Computed values

rev-vdW-DF2 predicts that CH3CO adsorbed on Ir(111) precovered with 7.8 CO per nm² (1.03 nm² cell) (remark: the layer rearranges into a higher form than its reference, and a lower one may exist) has a shortest C-Ir distance (adsorbate C, surface Ir) of 1.98 Å, a shortest O-Ir distance (adsorbate O, surface Ir) of 2.16 Å, a maximum C-H bond length within the adsorbate of 1.10 Å, a carbon–carbon bond length in the adsorbate of 1.50 Å and a C-O bond length of the adsorbed species of 1.27 Å.